First-principles data

- PdCa2N (#63): r2SCAN meta-GGA states at the Fermi level per eV per atom of its element (Ca 3d) 0.065, states at the Fermi level per eV per atom of its element (Pd 4d) 0.24, states at the Fermi level per eV per atom of its element (N 2p) 0.094
- Nb2Ru5GeB2 (P4/mbm): r2SCAN meta-GGA electrons per atom (filled shells, Nb 4d) 3.9, band centre from the Fermi level (filled shells, Nb 4d) -2.91 eV, electrons per atom (filled shells, Ru 4d) 7.3, band centre from the Fermi level (filled shells, Ru 4d) -3.08 eV, electrons per atom (filled shells, Ge 4s) 1.2, band centre from the Fermi level (filled shells, Ge 4s) -10.03 eV
- Ba4GaAs4 (P42/nmc): r2SCAN+rVV10 unscreened plasma energy of free electrons 1.77 eV, lowest plasmon 10.29 eV, sunlight absorbed by an opaque piece 73 %, daylight through a 10 nm film 55 %, width of hyperbolic range 0.00 eV, mean interband ε2 from 800 to 2500 nm 4.0
- BiAgCa2S4 (#42): r2SCAN meta-GGA mean Bader basin volume (Ag) 20.3 Å³, mean Bader basin volume (Ca) 13.3 Å³, mean Bader basin volume (Bi) 21.9 Å³, mean Bader basin volume (S) 28.8 Å³
- NiCo5 (#12): r2SCAN meta-GGA (remark: metallic, and in good metals electrons carry most of the heat) bulk over shear modulus 2.12, longitudinal sound speed 6.11 km/s, transverse sound speed 3.29 km/s, mean sound speed 3.67 km/s, Debye temperature 496 K, minimum lattice thermal conductivity 1.5 W/(m K)
- NpVF6 (Fm-3m): r2SCAN+U electron density of states mass 30 m_e, effective density of conduction states at 300 K 4e+21 per cm³, distance to the next conduction band of its spin 0.01 eV, distance to the conduction bottom of the other spin 0.33 eV, hole mass 21 m_e, hole density of states mass 26 m_e
- In7Ga3Sn2 (P2/m): r2SCAN meta-GGA absorption of a small sphere in water (400 to 700 nm) 7.1 μm²/μm³, absorption of a small sphere in water (700 to 1350 nm) 2.0 μm²/μm³
- ZnIr2Zr3 (#51): r2SCAN meta-GGA interband ε2 (3 eV) 15, interband ε2 (5 eV) 13
- ScHfAl (P63/mmc): r2SCAN meta-GGA reflectance (450 nm) 42 %, reflectance (550 nm) 44 %, reflectance (633 nm) 46 %, reflectance (650 nm) 48 %
- RuCoW (#46): r2SCAN meta-GGA states at the Fermi level 0.81 per eV per atom
- La2CaSrTe4 (#10): r2SCAN+rVV10 quadrupole coupling size (Ca) 0.055 MHz, highest NQR line (Ca) 0.012 MHz
- FeNbSi (#62): r2SCAN meta-GGA (remark: metallic, and in good metals electrons carry most of the heat) bulk over shear modulus 1.72, longitudinal sound speed 6.78 km/s, transverse sound speed 3.88 km/s, mean sound speed 4.31 km/s, Debye temperature 534 K, minimum lattice thermal conductivity 1.4 W/(m K)
- AlZr5 (#123): r2SCAN meta-GGA field gradient Vzz (Al) -1.97 ×10²¹ V/m², field gradient's asymmetry (Al) 0.00, quadrupole coupling size (Al) 6.97 MHz, highest NQR line (Al) 2.09 MHz
- La3Rh2Sn7 (Cmmm): r2SCAN meta-GGA interband ε2 (0.5 eV) 46, interband ε2 (0.75 eV) 30, interband ε2 (1 eV) 24, interband ε2 (1.25 eV) 27, interband ε2 (1.5 eV) 25, interband ε2 (2 eV) 21
- Sn2AgY (#123): r2SCAN meta-GGA electrons per atom (filled shells, Y 4d) 2.4, band centre from the Fermi level (filled shells, Y 4d) -2.53 eV, electrons per atom (filled shells, Ag 4d) 9.8, band centre from the Fermi level (filled shells, Ag 4d) -4.99 eV, electrons per atom (filled shells, Sn 5s) 1.5, band centre from the Fermi level (filled shells, Sn 5s) -7.42 eV
- Cu2ThSi2 (#139): r2SCAN meta-GGA unscreened plasma energy of free electrons 3.72 eV, least unscreened plasma energy over polarisations 3.16 eV, lowest plasmon 15.92 eV, sunlight absorbed by an opaque piece 46 %, daylight through a 10 nm film 21 %, width of hyperbolic range 0.00 eV
- Y2FePdC (P4/mmm): r2SCAN meta-GGA mean interband ε2 from 800 to 2500 nm 22
- MgSrBaP2 (#36): r2SCAN+rVV10 bulk over shear modulus 1.56, longitudinal sound speed 4.80 km/s, transverse sound speed 2.82 km/s, mean sound speed 3.13 km/s, Debye temperature 306 K, minimum lattice thermal conductivity 0.63 W/(m K)
- CsNa2Li4B7O14 (P-1): r2SCAN shifted to the HSE06 gap refractive index at 589 nm (at 42° from b) 1.55, refractive index at 589 nm (at 51° from a) 1.57, refractive index at 589 nm (at 41° from a) 1.58
- AuCuRbCl6 (#1): r2SCAN+rVV10 magnetisation 0.047 T
- ZnRuCr (#107): r2SCAN meta-GGA states at the Fermi level per eV per atom of its element (Cr 3d) 0.49, states at the Fermi level per eV per atom of its element (Ru 4d) 0.41, states at the Fermi level per eV per atom of its element (Zn 3d) 0.007
- Na2Cu(CO3)(PO4) (P21/m): r2SCAN meta-GGA electrons per atom (filled shells, Cu 3d) 9.0, band centre from the valence band top (filled shells, Cu 3d) -2.94 eV, electrons per atom (filled shells, C 2p) 1.3, band centre from the valence band top (filled shells, C 2p) -5.83 eV, electrons per atom (filled shells, P 3p) 1.0, band centre from the valence band top (filled shells, P 3p) -4.95 eV
- InZr4C2Te (#187): r2SCAN meta-GGA mean Bader charge (Zr) 1.64 e, mean Bader charge (In) -0.96 e, mean Bader charge (C) -2.24 e, mean Bader charge (Te) -1.14 e
- In3CuCa2 (#8): r2SCAN meta-GGA formation energy -0.46 eV/atom